initially bare TiN(100), then modified (N replaced by 3 F: 5.6 per nm²), recoil ejection of F from the surface, F atom 0.02 Å below the topmost atom, with 1 F-Ti bond to the surface, 8.328 eV recoil along the outward surface normal, 0.71 nm² cell, 0 K, single trajectory
functional: r2SCAN molecular dynamics
remark: the fragment may still share charge with the slab where its flight was stopped
force on fluorine directed back towards the surface at 5.93 fs: 2.19 eV/Å
force on fluorine directed back towards the surface at 12.25 fs: 2.81 eV/Å
force on fluorine directed back towards the surface at 18 fs: 2.67 eV/Å
force on fluorine directed back towards the surface at 25.59 fs: 2.10 eV/Å
force on fluorine directed back towards the surface at 33.98 fs: 1.67 eV/Å
force on fluorine directed back towards the surface at 44.7 fs: 0.94 eV/Å

Si(100)(2×1) with H–Si–Si–H dimers after replacement of H by F to a coverage of 5.1 × 10¹⁴ atoms/cm², recoil ejection of F from the surface, single recoil event of 6.846 eV, outermost F knocked outward at 0° to the surface normal, 1 F-Si bond to the substrate, 1.18 nm² supercell at 0 K
functional: r2SCAN molecular dynamics
force on fluorine directed back towards the surface at 6.76 fs: 4.07 eV/Å
force on fluorine directed back towards the surface at 14.92 fs: 3.11 eV/Å
force on fluorine directed back towards the surface at 23.92 fs: 2.29 eV/Å
force on fluorine directed back towards the surface at 35.92 fs: 1.17 eV/Å
force on fluorine directed back towards the surface at 52.42 fs: 0.48 eV/Å